Calculated properties

## Ho-doped, O-deficient tetragonal HfO₂ (P42/nmc) with Ho on 12.5% of cation sites and compensating vacancies on 3.12% of O sites, fully relaxed, single Hf₂₈Ho₄O₆₂ SQS
r²SCAN+rVV10 results
remark: the tetragonal cell is distorted, and is tetragonal only on average
effective coordination number of Ho: 7.8
average bond length of Ho: 2.334 angstrom
effective coordination number of Hf: 6.7
average bond length of Hf: 2.135 angstrom
effective coordination number of O: 3.5
average bond length of O: 2.154 angstrom